DFT results

r2SCAN+rVV10 predicts that (benzene)(1,3-cyclohexadiene)ruthenium adsorbed on Si(100)-(2×1), with one Cl on each dimer atom (coverage 0.85 per nm², intact) (remark: the gap nearly closes, so it's sensitive to the cell and method) has a distortion energy of the surface on adsorption of 0.00 eV, an adsorbate strain energy (distortion/interaction analysis) of 0.01 eV, an interaction energy of the deformed adsorbate and surface of -0.59 eV and a nonlocal correlation contribution to the adsorption energy (dispersion) of -0.42 eV.

rev-vdW-DF2 gives Bi substituting for O in free-standing monolayer BiOCl (remark: the same atoms are lower as another defect; not checked against measurements) a formation energy when neutral (from solid Bi and O2 gas) of 7.34 eV.

r2SCAN+rVV10 gives hydroxylated monoclinic HfO2(-111), with 2.3 terminal OH and 2.3 bridging OH per nm², after adsorbing 6.1 HF per nm² (1.31 nm² cell) (remark: a rebuilt layer, which a real surface needn't reach; from a provisional projection) an ICOHP(H-O), mean for added H bonded to 1 O of -9.03 eV and an ICOBI_avg (H–O) for added H with 1 H–O bonds of 0.72.

r2SCAN+rVV10 gives the reaction Si-O + HF → Si-F + H-O of one molecule with one Si-O bond in amorphous-phase SiO2 (at one 1.63 Å bond picked as typical, with the attacked Si bonded to 4 O, and the leaving O to 2 Si at an angle of 126° to the bond) (remark: a learned potential made the glass; the highest of 2 saddles) a ZPE(TS) − ZPE(free gas) − ZPE(empty glass) of 0.01 eV.

scalar-relativistic Hartree-Fock gives an isolated system of one neutral strontium atom and one neutral rhenium atom (lowest electronic state found, spin-unrestricted) (remark: unlike r2SCAN's) a net number of unpaired electrons at 0.35 Å of 5, a net number of unpaired electrons at 1.8 Å of 3, a net number of unpaired electrons at 2.4 Å of 5 and a net number of unpaired electrons at 2.6 Å of 5.

DFT (r2SCAN) predicts that an O atom (bonded to 4 Zn; 2.83 Å from the defect) at an O vacancy holding one H (charge -1; as H on metal; the missing O was bonded to 1 In, 1 Ga and 2 Zn; nearest metals Ga at 1.9 Å, Zn at 2.1 Å, In at 2.3 Å, Ga at 2.4 Å and Zn at 2.5 Å) in a-InGaZnO4 (cooling rate 270 K/ps) (remark: such values missed their lab check; a learned potential made the glass; metals trap two of the electrons, and in HSE06 such forms are almost never as stable as charge +1) has a ¹⁷O quadrupolar coupling constant C_Q of -1.93 MHz and a quadrupolar asymmetry of 0.67.

r2SCAN-D4/SMD//B3LYP-D4 gives the aqueous cleavage of the Si-O bond of SiF3-OSiF3 (a cluster model of SiO2) by HF with H3O⁺ (3 further explicit waters, etchant at 1 mol/L, its parts already together, an alternative to the lowest path found, associative path) (remark: this method missed its lab check) a Δ‡G at 25 °C (greatest increase from the reactants or any preceding local minimum) of 41.0 kJ mol⁻¹.

DFT (r2SCAN) predicts that the γ-line for a rigid shift of 1/3[-12-10] on the (10-10) plane of indium mononitride in P6_3mc (between atomic planes 2.01 Å apart, under 3% compressive strain along the plane's normal, counting the work against that constant stress) (remark: not checked against measurements) has an unstable stacking-fault energy, relaxed only along the normal of 1581 mJ/m², a position of the unstable stacking fault as a fraction of the slip vector (normal relaxation only) of 0.5 and a τ_max (relaxed only along the normal) of 14.72 GPa.

optB88-vdW//rev-vdW-DF2 gives H loss from cyclo[CH(SiH2)CHCHCHCH]* to the surface, giving cyclo[CH(SiH)CHCHCHCH]* + H*, on Co/Si-terminated CoSi(100) (remark: not checked against measurements) a reaction energy at infinite separation of the adsorbed species of 0.36 eV.

a collision-limit estimate on r2SCAN-D4//PBE0-D3(BJ) predicts that the gas-phase reaction MgCl(NiPr2) → MgCl + NiPr2 (remark: not checked against measurements) has an upper-limit estimate of log10(k_∞ / s⁻¹) at T = 200 °C of -11.7, an upper-limit estimate of log10(k_∞ / s⁻¹) at T = 300 °C of -6.4 and an upper-limit estimate of log10(k_∞ / s⁻¹) at T = 400 °C of -2.7.

r2SCAN-D4//ωB97X-D3(BJ) predicts that an intermediate of the gas-phase ligand exchange Ta((CH3)3CN)(N(CH3)2)3 + AlH3 → TaH((CH3)3CN)(N(CH3)2)2 + AlH2(N(CH3)2) (singlet, with both the old and the new bonds) (remark: not checked against measurements) has a ΔH_298 with respect to the isolated reactants of -157.5 kJ mol⁻¹.

harmonic transition-state theory on rev-vdW-DF2 gives the reaction Mo(N(CH3)2)4* → Mo(CH3NCH2)(N(CH3)2)3* + H* on Mo(110) precovered with 11.4 H per nm² (1.75 nm² cell) (remark: this method missed its lab check on clean surfaces' barriers; may be too fast, as any rise to the separated fragments isn't counted) a log10 of the forward rate constant in s⁻¹ at 200 °C of 7.6, a log10 of the forward rate constant in s⁻¹ at 300 °C of 8.3, a log10 of the forward rate constant in s⁻¹ at 400 °C of 8.9 and a log10 γ (reaction probability per gas-phase collision with the surface, no blocking by the layer, 300 °C) of 0.0.

transition-state theory on optB88-vdW//r2SCAN+rVV10 predicts that the reaction HfCl4 → HfCl3* + Cl* at a full inhibitor layer of 1,3-dimethylimidazol-2-ylidene (bound by IMe → C5H7N2* + ½ H2; 3.8 per nm²) on bare Ru(0001) (1.57 nm² cell, gas at 10 Pa) (remark: not checked against measurements; an unconfirmed saddle; with estimated vibrations) has an Arrhenius activation energy E_a with the adsorbed state as initial state, T = 250 °C of 2.04 eV, a decadic logarithm of the rate coefficient in s⁻¹ for reaction out of the adsorbed state at 250 °C of -7.6, a log10 of the back-reaction rate constant in s⁻¹ at 250 °C of 6.7 and a log10 of the one-way (forward) rate per site in s⁻¹ at 250 °C, with no reverse reaction of -15.0.

RPBE//rev-vdW-DF2 predicts that the decomposition of SiH2Cl2* to SiHCl2* + H* over silicon-terminated C54 TiSi2(111) with additional preadsorbed silicon (8.8 atoms/nm²) (1.36 nm² cell) has a reverse activation barrier from the separately adsorbed products of 1.55 eV and a TS energy vs. gas-phase reactant of 1.29 eV.

r2SCAN+rVV10 predicts that one Sn atom on free-standing monolayer 1H-WSe2 with one Se vacancy in the upper face (where it lands from above, in a periodic sheet of 80 atoms) has a highest occupied level relative to vacuum on the atom side of -5.11 eV and an absolute LUMO level on the vacuum scale, atom side of -4.53 eV.

HSE06 ΔSCF on r2SCAN geometries gives a substitutional Sc impurity at the Si site (Sc_Si) in β-trisilicon tetranitride (charge -1, atom: Si with 4 N at 1.66 to 1.75 Å, 3.0 Å from the defect) (remark: such values missed their lab check; the frozen core may make Si's shifts 10 to 20% too large) a ΔE_B(Si 2p) relative to the perfect crystal of -0.86 eV.

vdW-DF2 predicts that hexafluorobutadiene adsorbed on bare Ti(0001) (coverage 0.84 per nm², intact) (remark: the same calculation in r2SCAN+rVV10 missed its lab check; at best metastable, as a reacted form is lower in r2SCAN+rVV10) has an adsorption energy (negative if bound) of -0.46 eV.

ωB97M-V//ωB97X-D3(BJ) predicts that gas-phase fragmentation of the SO2Br⁻ anion to Br⁻ and neutral SO2 (remark: not checked against measurements) has an energy of dissociation at 0 K of 0.85 eV.

HSE06 on r2SCAN geometries gives an O atom (bonded to 4 In at 2.11 to 2.46 Å) in amorphous 2:1:2 indium-gallium-zinc oxide (defect-free, quenched sample 2) (remark: such values missed their lab check; a learned potential made the glass) a ¹⁷O quadrupolar coupling constant C_Q of -2.65 MHz.

PBEsol ΔSCF on r2SCAN+rVV10 geometries gives a C atom (in C3H8HfN; bonded to 3 H and C) of the adsorbed product of the step O-H* + (O)2Hf(NEtMe)2* → (O)3Hf(NEtMe)* + HNEtMe (earlier: Hf(NEtMe)4 binds at O-H and loses NEtMe as HNEtMe, then the grafted group loses NEtMe as HNEtMe to another O-H) on hydroxyl-covered (0001) face of alpha-Al2O3 bearing 15.3 bridged OH groups per square nanometre (coverage 0.73 per nm²) (remark: not checked against measurements; the product may have lower forms) a shift in C 1s binding energy from that of C bonded to 3 H and another C in tetrakis(ethylmethylamino)hafnium vapour of -1.05 eV.

DFT (r2SCAN) gives an In atom (bonded to 6 O; to 5 O without the defect; 3.82 Å from the defect) at an O vacancy (charge 0; the missing O was bonded to 1 Ga and 3 Zn; nearest metals Zn at 1.4 Å, Zn at 1.6 Å, Zn at 2.0 Å, Ga at 2.5 Å and Zn at 2.9 Å) in amorphous 1:3:6 indium-gallium-zinc oxide (remark: not checked against measurements; a learned potential made the glass; with the core hole its sign may differ) a ΔE_B(In 1s, initial state) with respect to the pristine-film In average of -0.44 eV and an initial-state chemical shift of the In 1s XPS binding energy from the same atom's defect-free value of -0.14 eV.

ωB97X-D3(BJ) predicts that gaseous AsOBr3 (name: tribromooxoarsenic) has a charge on the As atom from Hirshfeld population analysis (HPA) of 0.44 e, a charge on the O atom from Hirshfeld population analysis (HPA) of -0.38 e and a net charge on each Br atom from Hirshfeld population analysis of -0.02 e.

ωB97M-V//ωB97X-D3(BJ) predicts that the gas-phase dissociative ionization e⁻ + ZnEtI → ZnI⁺ + C2H5 + 2 e⁻ (remark: not checked against measurements) has a thermochemical reaction threshold ΔE(0 K) of 11.10 eV.

HSE06 on r2SCAN geometries gives a Zn atom (bonded to 5 O; 3.33 Å from the defect) at interstitial H (charge +1; as a hydroxyl; nearest metals Zn at 2.5 Å, Zn at 2.7 Å, Ga at 2.8 Å, In at 2.8 Å and In at 2.9 Å) in amorphous 2:2:1 indium-gallium-zinc oxide (remark: such values missed their lab check; a learned potential made the glass) a ⁶⁷Zn C_Q of -20.1 MHz.